Computed values

crystal	space group	case	theory	remark	E_seg per Zr atom (bulk → relaxed cleavage surface, negative values weaken cohesion) [eV]	relative shift of the relaxed separation work from the pure-crystal value [%]	relaxed work of separation W_sep (both surfaces combined) [J/m2]
TiN (titanium nitride)	Fm-3m	decohesion at a (100) layer of zirconium atoms substituting for titanium, 2.79 Zr per nm² or 1 per 4 primitive cells of the plane, neutral cell, cut between atomic planes 2.12 Å apart, with Ti and N outermost on both sides	r²SCAN	not checked against measurements	-0.53	-8.0	2.72